When KBaBi (P-62m) is calculated with N12, the E_form is -0.51 eV atom⁻¹.

When Fe₃Ni intermetallic (Pm-3n, No. 223) is calculated with GGA-PBEsol, the E_form is 0.05 eV atom⁻¹.

We ran LDA on Sb₄S₃ (R-3m, No. 166) (remark: doubtful: it includes the strain energy of another functional's geometry) and found that its E_form is -0.30 eV atom⁻¹.

When MgSc₂Pb₂ intermetallic (P4/mbm, No. 127) is calculated with LDA (remark: doubtful: it includes the strain energy of another functional's geometry), the E_form is -0.37 eV atom⁻¹.

When strontium scandium zirconium oxide (Sr₃Sc₂ZrO₉) (P-3m1, No. 164) is calculated with SCAN+rVV10 (remark: doubtful: it includes the strain energy of another functional's geometry), the E_form is -3.30 eV atom⁻¹.

When tantalum molybdenum nitride (TaMo₂N₃) (R32, No. 155) is calculated with GGA-PBEsol, the E_form is -0.78 eV atom⁻¹.

We ran SOGGA on TiMg₈Si₃Se₁₆ (Pm, No. 6) (remark: doubtful: it includes the strain energy of another functional's geometry) and found that its E_form is -0.92 eV atom⁻¹.

When MnSnNi₆ intermetallic (P4/mmm, No. 123) is calculated with MACE-MPA-0 (machine-learned potential), the E_form is -0.15 eV atom⁻¹.